Simulation summary

Compound & Symmetry & System & Method & Remark & Result & measured \\
\hline
Ti2GaN & P63/mmc & In substituting for Ga, 1 in 8 & DFT-r2SCAN & - & N(E) within ~0.4 eV of EF 0.426 states/eV per atom & - \\
Ca1 Cu4 Mg2 & I4/mmm, no. 139 & - & DFT-PBEsol & - & calculated band gap 0.00 eV & - \\
Hf2 S6 Sn1 & P-31m, no. 162 & 2D sheet, 2-layer stack & optB88-vdW & - & electron affinity χ 6.16 eV & - \\
Ge8 S1 Se5 Te2 & Pm, no. 6 & gallium-on-germanium substitution (site 6 of 8), 1-in-16 replacement & DFT-HSE06 & doubtful: it includes the strain energy of another functional's geometry & substitution energy 0.24 eV & - \\
Fe3 Ru1 Ti4 & P4/mmm, no. 123 & (1 1 0) face, 6.3 Å thick & DFT-r2SCAN & doubtful & N(E) within ~0.2 eV of EF 0.846 states/eV per atom; spin polarisation near the Fermi level -22.76 %; maximum local spin moment 2.474 μB & - \\
S5 Te1 Zn6 & C2, no. 5 & (1 0 0) face, 5.8 Å thick & HISS & - & electron affinity χ 3.17 eV & - \\
akimotoite (MgSiO3) & - & iron-on-silicon substitution, 1-in-14 replacement & DD-RSH-CAM & doubtful & calculated widest band gap in the vicinity of the Fermi level 5.490 eV & undoped MgSiO3 (enstatite, Pbca): band gap 8.8 eV (300 K, normal-incidence specular reflectance) \\
Ca3 Ge2 Ni7 & R-3m, no. 166 & - & DFT-r2SCAN & - & bulk modulus K 105 GPa & - \\
Ge6 S3 Se1 Te2 & P1, no. 1 & neutral sulfur vacancy (5-fold site), 24-atom supercell, referenced to the pure elements & DFT-r2SCAN & doubtful: it includes the strain energy of another functional's geometry & defect formation enthalpy ΔHf 1.66 eV & - \\
S2 Se6 Sn3 Ta1 & P3m1, no. 156 & neutral tantalum vacancy, 48-atom supercell, referenced to the pure elements & HSE06+D3(BJ) & doubtful: it includes the strain energy of another functional's geometry & defect formation enthalpy ΔHf 2.90 eV & - \\
Mo1 Nb1 W4 & Amm2, no. 38 & (0 1 0) face, 9.5 Å thick & DFT-r2SCAN & doubtful: the cells may differ in a second way, such as a distortion that only some of them made, so their differences needn't come from the stated change & surface energy 3.94 J m⁻² & - \\
Al1 In2 Mg9 & P4/mmm, no. 123 & neutral magnesium vacancy (site 1 of 4), 48-atom supercell, referenced to the pure elements & DFT-PBEsol & - & defect formation enthalpy ΔHf 0.89 eV & - \\
Pd2Ge & P31m & Li substituting for Pd (11-fold site), 1 in 18 & HISS & - & N(E) within ~0.4 eV of EF 0.149 states/eV per atom & - \\
Br4 Cl2 Pd1 Rb2 & I4/mmm, no. 139 & (1 0 1) face, 5.9 Å thick & DFT-HSE06 & - & surface energy 0.06 J m⁻² & - \\
Ni4 Pd1 & I4/mmm, no. 139 & (1 1 0) face, 9.0 Å thick & HISS & - & workfunction 4.49 eV & - \\
Br1 Cs2 N3 & P4/mbm, no. 127 & (1 0 0) face, 6.3 Å thick & HSEsol & - & calculated minimum direct band gap 4.848 eV & - \\